* molybdenum disilicide (I4/mmm), dissolved Sn, rich conditions defined by equilibrium with the elemental solids or by vacancy formation energies falling to zero, other intermetallic or compound phases disregarded: optB86b-vdW on r2SCAN geometries (remark: the same calculation in r2SCAN missed its lab check; may not be converged with the cell's size; this route is in doubt) Mo-rich equilibrium activation enthalpy of diffusion via V_Si, with its most stable site as the zero of energy 1.86 eV, activation energy for Si-vacancy-mediated diffusion at equilibrium under Si-rich conditions, referenced to the most stable site 2.55 eV
* TiSi2 (Fddd), dissolved Ni, rich limits set by the pure elements or spontaneous vacancies, ignoring other compounds: RPBE on r2SCAN geometries (remark: the same calculation in r2SCAN missed its lab check) Ti-rich equilibrium activation enthalpy of diffusion via V_Si, with its most stable site as the zero of energy 1.96 eV, activation energy for Si-vacancy-mediated diffusion at equilibrium under Si-rich conditions, referenced to the most stable site 3.31 eV
* tantalum disilicide (P6₂22), dissolved Zn, rich conditions defined by equilibrium with the elemental solids or by vacancy formation energies falling to zero, other intermetallic or compound phases disregarded: RPBE on r2SCAN geometries (remark: the same calculation in r2SCAN missed its lab check) Ta-rich equilibrium activation enthalpy of diffusion via V_Si, with its most stable site as the zero of energy 1.94 eV, activation energy for Si-vacancy-mediated diffusion at equilibrium under Si-rich conditions, referenced to the most stable site 2.61 eV
* NiSi (Pnma), dissolved Ga, rich limits set by the pure elements or spontaneous vacancies, ignoring other compounds: PBEsol on r2SCAN geometries (remark: the same calculation in r2SCAN missed its lab check; this route is in doubt) Ni-rich equilibrium activation enthalpy of diffusion via V_Si, with its most stable site as the zero of energy 2.56 eV, activation energy for Si-vacancy-mediated diffusion at equilibrium under Si-rich conditions, referenced to the most stable site 3.74 eV